Calculated properties

compound	space group	case	functional	remark	result	experiment
BiTaO4	P-4m2	-	DFT-PBEsol	-	theoretical electronic band gap 1.20 eV	BiTaO4 (phase not stated): band gap = 2.7 eV
Pu2Pt2Pb	P4/mbm	-	PET-OMat-S (machine-learned potential)	-	wavenumber of the lowest-lying optical phonon at the Brillouin zone centre (negative if imaginary) 49.19 1/cm	-
Pt8SeS7	P1	-1.6% uniaxial strain along [010]	hybrid DFT (HSE06)	-	theoretical electronic band gap 1.13 eV	-
rhombohedral KNbO3	R3m	+0.75% shear strain between [11-20] and [1-100]	optPBE-vdW	doubtful	hole effective mass (harmonic mean over directions) 1.725 m_e	-
Ag2UF8	I4/mmm	-	DFT-PBEsol	-	hole effective mass (harmonic mean over directions) 5.128 m_e; arithmetic mean of the Voigt and Reuss shear moduli 5.40 GPa; E_Hill 15.37 GPa; single-crystal elastic constant C11 36.99 GPa; single-crystal elastic constant C12 20.90 GPa	-
ZnCd2Sn3O6	P4mm	at 6 GPa	PBE0	-	theoretical smallest valence-to-conduction band gap at the same k-point 2.096 eV	-
monoclinic ZnWO4	-	on the lattice of MnWO4	SCAN	doubtful	hole effective mass (harmonic mean over directions) 1.714 m_e	-
SnSi4C	P3m1	-	MACE-MPA-0 (machine-learned potential)	doubtful: it includes the strain energy of another functional's geometry	E_form 0.28 eV/atom	-
4H-GeC	P6_3mc	-4.5% uniaxial strain along [0001], other dimensions held	DFT-PBEsol	without LO-TO splitting	highest optical phonon frequency at Γ 838 1/cm	-
VCuSn2	P4/mmm	-	N12	not the ground state; doubtful	E_form 0.05 eV/atom	-
CdAuP	P63/mmc	on the lattice of CaAuP	DFT (r2SCAN)	-	average nearest-neighbor distance ⟨dNN⟩ 2.695 Å; mean distance d_avg of the 12 nearest atoms from the Cd site 3.163 Å	-
TaRh2	Immm	-	hybrid DFT (HSE06)	-	theoretical electronic band gap 0.00 eV	-